clean (0001) facet of Ru, tricarbonyl(trimethylenemethane)ruthenium adsorbed on a full inhibitor layer of CF3C2H4SH (bound by CF3C2H4SH → C3H4SF3* + ½ H2; 5.7 per nm²), at a gas pressure of 10 Pa, in a 1.57 nm² simulation cell; transition-state theory on r2SCAN+rVV10 (remark: not checked against measurements; with estimated vibrations); log10 θ_eq of the intact molecule at 250 °C, neglecting reactions: -11.5
TiN(111), with a full layer of O in the places of the next N, and H on one O in three, carrying the product of O-H* + Mo(NMe2)4 → O-Mo(NMe2)3* + HNMe2, H2 adsorbed, 0.93 nm² cell; optB88-vdW//r2SCAN+rVV10 (remark: not checked against measurements; the precursor's own reaction is doubtful); E_ads of the molecule (negative = bound): -0.16 eV